| Crystal | Space group | Case | Functional | Remark | ΔE<sub>sub</sub> [eV] |
|---|---|---|---|---|---|
| Co<sub>2</sub>ZrSi<sub>2</sub> | I4/mmm, tetragonal | Be-on-Co substitution, on 1 of 10 sublattice sites | HSE06 | - | 0.8 |
| K<sub>4</sub>CdCl<sub>6</sub> | R-3c, rhombohedral | Zn-on-Cd substitution, on 1 of 4 sublattice sites | vdW-DF2 | doubtful: it includes the strain energy of another functional's geometry | 0.1 |
| FeSi2 | Cmce | Pd substituting for Si (site 2 of 2), 1 in 16 | PBEsol | - | 2.1 |
| HgGeF6 | R-3 | Zn substituting for Hg, 1 in 4 | vdW-DF3-opt1 | - | -2.5 |
| Mo5RuAgAl | Pmm2 | Cd substituting for Al, 1 in 4 | optPBE-vdW | doubtful: it includes the strain energy of another functional's geometry | 2.2 |
| Y<sub>7</sub>Ga<sub>3</sub>N<sub>2</sub> | P2/m, monoclinic | Sn-on-Ga substitution (16-fold site), on 1 of 6 sublattice sites | r²SCAN | - | -0.7 |
| In<sub>3</sub>Se<sub>2</sub>S | C2/m, monoclinic | P-on-S substitution, on 1 of 6 sublattice sites | rVV10 | doubtful: the cells may differ in a second way, such as a distortion that only some of them made, so their differences needn't come from the stated change | 2.0 |
| double perovskite Sr<sub>2</sub>AlTaO<sub>6</sub> | - | Ca-on-Sr substitution, on 1 of 8 sublattice sites | PBEsol | - | 0.3 |